Calculated properties

DFT-LDA run on germanium-alloyed rutile TiO₂ containing 1 Ge in place of Ti per 8 formula units, (101) film coherently strained to RuO₂, space group P1̄, ideal rutile axes (remark: the same calculation in r2SCAN+rVV10 missed its lab check; r2SCAN+rVV10 missed a lab check of how strain shifts anatase's soft mode; undoped rutile TiO2 comes out much too soft) finished: soft-mode frequency along a = 88 cm-1, soft-mode frequency along b = 110 cm-1, soft-mode frequency along c = 116 cm-1, soft-mode share of the ionic permittivity along a = 0.19, soft-mode share of the ionic permittivity along b = 0.31, soft-mode share of the ionic permittivity along c = 0.35
transition-state theory on r2SCAN+rVV10 run on amorphous SiO₂ with 4.1 OH/nm², reaction Mo(CO)6 → Mo(CO)5* + CO at a full inhibitor layer of trimethoxy(phenyl)silane (bound by SiPh(OMe)3 + H* → SiC8H11O2* + CH4O; 2.1 per nm²), less one molecule per cell,, in-plane cell area 1.45 nm², pressure of the gas 10 Pa (remark: not checked against measurements; one patch of a glass that a learned potential made; the reference layer relaxed to a lower form; the slab has a lower form; with estimated vibrations) finished: log10 of the net rate per site in s⁻¹, ignoring competing reactions (150 °C) = -7.4, log10 of the net rate per site in s⁻¹, ignoring competing reactions (250 °C) = -6.0, log10 of the net rate per site in s⁻¹, ignoring competing reactions (350 °C) = -5.1
LAK on r2SCAN geometries run on amorphous In-Ga oxide (In:Ga = 1:5), Ga atom (neighbours O at 1.81, 1.86 and 1.87 Å; nearest metal Ga at 2.69 Å; 1.21 Å from the defect) at an O vacancy (charge +1; the missing O was bonded to 3 Ga; nearest metals Ga at 1.2 Å, Ga at 1.8 Å, Ga at 3.3 Å, Ga at 3.6 Å and Ga at 3.6 Å) (remark: a learned potential made the glass; this form is never the stable one in HSE06) finished: net s spin on the atom (in its PAW sphere) = 0.059 electrons, net p spin on the atom (in its PAW sphere) = 0.057 electrons, net d spin on the atom (in its PAW sphere) = 0.016 electrons
RPBE ΔSCF on r2SCAN+rVV10 geometries run on bare Mo(110), N atom (in C6H18HfN3; bonded to 2 C and Hf) of the adsorbed product of the step Hf(NMe2)4 → Hf(NMe2)3* + NMe2*, coverage 0.89 per nm² (remark: its lab check passed, but had no case like this; the product may have lower forms; the hole is probably overscreened in this small cell; a charge-transfer final state, so the main line may lie higher) finished: core-level N 1s binding energy (from the Fermi level, calibrated to one measured line) = 398.21 eV
HSE06 on r2SCAN+rVV10 geometries run on antipolar Pbca ZrO₂ co-doped with 12.5% Gd and 6.25% Ge on the cation sublattice and charge-compensated by 3.12% vacancies on the O sublattice, fully relaxed, single Zr₂₆Gd₄Ge₂O₆₂ SQS (remark: not checked against measurements; the polar phase is strongly distorted; 4f levels left out) finished: highest filled level relative to the polar Pca21 phase's (aligned at the anions) = -0.05 eV, lowest empty level relative to the polar Pca21 phase's (aligned at the anions) = -0.22 eV
LAK on r2SCAN geometries run on non-crystalline InGaZnO₄, O atom (bonded to 2 In, 1 Ga and 1 Zn; 3.63 Å from the defect) at an O vacancy (charge +2; the missing O was bonded to 3 In and 1 Zn; nearest metals In at 2.2 Å, In at 2.4 Å, Zn at 2.5 Å, In at 2.5 Å and Zn at 3.1 Å) (remark: such values missed their lab check; a learned potential made the glass) finished: quadrupole coupling C_Q of ¹⁷O = -2.79 MHz
a collision-limit estimate on PBE0-D3(BJ) run on gas-phase reaction Pt(mmp)2 → Pt(mmp) + mmp, mmp: 1-methoxy-2-methyl-2-propoxo (remark: not checked against measurements) finished: log10 of an upper bound on the high-pressure rate constant in s⁻¹ (200 °C) = -20.3, log10 of an upper bound on the high-pressure rate constant in s⁻¹ (300 °C) = -12.8, log10 of an upper bound on the high-pressure rate constant in s⁻¹ (400 °C) = -7.6
DFT-LDA run on polar orthorhombic (Pca21) HfO2 with Al on 3.12% of the cation sites and Ta on 3.12% of the cation sites, stress-free, one quasi-random Hf30AlTaO64 cell, uniform polarization reversal with the polar and spacer layers swapping roles (remark: not checked against measurements) finished: switching barrier = 107.2 meV per formula unit, energy of the reversed state relative to the start, with the dopants left in place = -1.7 meV per formula unit, spontaneous polarization (half the charge switched along c) = 55.0 μC/cm²
rev-vdW-DF2//r2SCAN+rVV10 run on Si(100)-2×1:H, with a single H on every dimer atom, MoCl5 adsorbed, 1.18 nm² of surface per supercell (remark: not checked against measurements) finished: molecular adsorption energy (negative if bound) = -0.72 eV
HISS run on CuAu-I ordered GaInAs₂, As_In, overall spin moment 0 μB when the defect charge is +2, 1 μB when it is +1 (remark: such barriers missed their lab check, and real ones can be far lower) finished: classical capture barrier from the configuration-coordinate curves (electron capture at charge +2) = 0.04 eV, Marcus capture barrier (electron capture at charge +2) = 0.04 eV, classical capture barrier from the configuration-coordinate curves (hole capture at charge +1) = 0.22 eV, Marcus capture barrier (hole capture at charge +1) = 0.18 eV
HSE06 hybrid DFT run on monoclinic Ga₂O₃, K_Ga, ground-state configuration in each charge state (remark: not checked against measurements) finished: relaxation volume (charge -2, Fermi level at the valence band top) = 18.3 Å³, relaxation volume (charge -2, Fermi level at the conduction band bottom) = 3.5 Å³, slope of the formation energy with tensile biaxial strain in the (001) plane (charge -2, Fermi level at the valence band top) = -329 meV/%, slope of the formation energy with tensile strain under uniaxial stress along [100] (charge -2, Fermi level at the valence band top) = -64 meV/%
HSE06 hybrid DFT run on α-Al₂O₃ [R3̄c, #167], Va_O-Va_O, charge -1, spin 1/2, about Ci symmetry, nucleus: O with 4 Al at 1.85 to 2.01 Å, 3.2 Å from the atom with the most spin, mean of 2 alike finished: principal ¹⁷O hyperfine value (smallest in size) = -27.4 MHz, principal ¹⁷O hyperfine value (middle in size) = -27.4 MHz, principal ¹⁷O hyperfine value (largest in size) = -37.3 MHz, core-polarization part of the isotropic ¹⁷O hyperfine coupling = 2.11 MHz